First-principles data

orthorhombic K2BaHgBi2 in Pmc2_1, #26 by DFT-HSE06 => calculated band gap with spin-orbit coupling 0.00 eV
orthorhombic NaAs4O6Br in Pnma, #62 by r2SCAN+rVV10 => electrons per atom (filled shells, Br 4p) 5.6, band centre from the valence band top (filled shells, Br 4p) -1.30 eV
Y2NiZn7 in P-4m2 by DFT-r2SCAN => colour CIELAB (L*) 83, colour CIELAB (a*) 1, colour CIELAB (b*) 14, colour CIELAB (C*) 14
monoclinic Tl3Sc2SbSe6 in C2/m, #12 by r2SCAN+rVV10 => mean Bader charge (Tl) 0.56 e, mean Bader charge (Sc) 1.79 e, mean Bader charge (Sb) 1.08 e, mean Bader charge (Se) -1.06 e